{"formula": "Hf2Mn3Ga", "sg": "R-3m", "case": "-0.5% biaxial strain in the (0001) plane", "xc": "PBEsol", "remark": "without LO-TO splitting", "top optical phonon [cm-1]": 351}
{"formula": "Ti3MgN2", "sg": "P63/mmc", "xc": "PET-MAD-S 1.6 (machine-learned potential)", "remark": "without LO-TO splitting", "top optical phonon [cm-1]": 554}
{"formula": "barium germanate", "sg": "No. 148", "case": "+0.5% biaxial strain in the (11-20) plane", "xc": "r2SCAN", "remark": "without LO-TO splitting", "top optical phonon [cm-1]": 692}
{"formula": "SrAg₂GaGe", "sg": "No. 44", "xc": "PBEsol", "remark": "without LO-TO splitting", "top optical phonon [cm-1]": 208}
{"formula": "M'-type lutetium tantalate", "case": "+2.4% biaxial strain in the (100) plane, other dimensions held", "xc": "PBEsol", "remark": "without LO-TO splitting", "top optical phonon [cm-1]": 792}
{"formula": "ordered Hf₀.₅Ti₁.₅Al", "sg": "No. 164", "xc": "PBEsol", "remark": "without LO-TO splitting", "top optical phonon [cm-1]": 349}
{"formula": "Si₄C₃Ge", "sg": "No. 25", "case": "-1% biaxial strain in the (001) plane", "xc": "r2SCAN", "remark": "without LO-TO splitting", "top optical phonon [cm-1]": 806}
{"formula": "LaSc₂Ga₂", "sg": "No. 139", "xc": "AM05", "remark": "without LO-TO splitting", "top optical phonon [cm-1]": 234}
{"formula": "W₂SnS₃Se₃", "sg": "No. 8", "case": "+1.6% biaxial strain in the (001) plane", "xc": "PET-OMat-S+D3(BJ) (machine-learned potential)", "remark": "without LO-TO splitting", "top optical phonon [cm-1]": 351}
{"formula": "Ga6AlAsSb6", "sg": "Imm2", "xc": "r2SCAN", "remark": "without LO-TO splitting", "top optical phonon [cm-1]": 326}
{"formula": "ScZrInGa", "sg": "P4mm", "xc": "SevenNet-l3i5 (machine-learned potential)", "remark": "doubtful: it relaxed to a cell whose proportions differ from the given one's by over 8%; without LO-TO splitting", "top optical phonon [cm-1]": 190}
{"formula": "KRbAl2S4", "sg": "Pm", "xc": "r2SCAN", "remark": "without LO-TO splitting", "top optical phonon [cm-1]": 539}
{"formula": "Ga₆N₂P₃As", "sg": "No. 156", "xc": "PBEsol", "remark": "without LO-TO splitting", "top optical phonon [cm-1]": 600}
{"formula": "Al₂RuCu", "sg": "No. 225", "xc": "vdW-DF2", "remark": "without LO-TO splitting", "top optical phonon [cm-1]": 285}
{"formula": "ordered Ga₀.₅Al₀.₅P₀.₇₅As₀.₂₅", "sg": "No. 156", "xc": "r2SCAN", "remark": "without LO-TO splitting", "top optical phonon [cm-1]": 451}
{"formula": "MgHg4Se4Te", "sg": "I-4m2", "case": "+3.6% biaxial strain in the (001) plane", "xc": "PET-OMat-S (machine-learned potential)", "remark": "without LO-TO splitting", "top optical phonon [cm-1]": 250}
{"formula": "Cs2SrCdCl6", "sg": "Fm-3m", "xc": "PBEsol+D3(BJ)", "remark": "without LO-TO splitting", "top optical phonon [cm-1]": 301}
{"formula": "Ti3Nb3Pt2", "sg": "Pmm2", "xc": "PBEsol", "remark": "without LO-TO splitting", "top optical phonon [cm-1]": 338}
{"formula": "ordered LiGa₀.₅Al₀.₅Se₂", "sg": "No. 121", "xc": "MACE-MPA-0 (machine-learned potential)", "remark": "without LO-TO splitting", "top optical phonon [cm-1]": 356}
{"formula": "Sc₄Ga₃N₇", "sg": "No. 160", "case": "on the lattice of Sc4In3N7", "xc": "PBEsol", "remark": "without LO-TO splitting", "top optical phonon [cm-1]": 583}
{"formula": "Zn2HfO4", "sg": "C2/m", "xc": "MACE-MPA-0+D3(BJ) (machine-learned potential)", "remark": "without LO-TO splitting", "top optical phonon [cm-1]": 711}
{"formula": "MgHfPtZn", "sg": "No. 216", "case": "at 15 GPa", "xc": "optPBE-vdW", "remark": "without LO-TO splitting", "top optical phonon [cm-1]": 302}
{"formula": "Al₂HfO₅", "sg": "No. 15", "xc": "SevenNet-0 (machine-learned potential)", "remark": "without LO-TO splitting", "top optical phonon [cm-1]": 763}
{"formula": "alpha-tantalum hemicarbide", "case": "-0.8% biaxial strain in the (11-20) plane", "xc": "HSE06", "remark": "without LO-TO splitting", "top optical phonon [cm-1]": 696}